Computed values

M-type gadolinium orthotantalate (C2/c, monoclinic), Au_Ta defect, 1-in-4 replacement by HISS -> calculated gap between filled and empty levels 3.603 eV, net spin moment of the cell 28 μB, largest spin moment on one atom 6.927 μB
ordered Mg0.4Cd0.6S (R3m, rhombohedral), Cu_Mg defect (site 1 of 2), 1-in-8 replacement by DD-RSH-CAM -> calculated gap between filled and empty levels 3.364 eV, net spin moment of the cell 1 μB, largest spin moment on one atom 0.881 μB
K4MgCdSn2 (P-6m2) by HSE -> calculated gap between filled and empty levels 0.000 eV
cinnabar-type mercury(II) selenide (P3221, trigonal), B_Hg defect, 1-in-12 replacement by HSE -> calculated gap between filled and empty levels 0.000 eV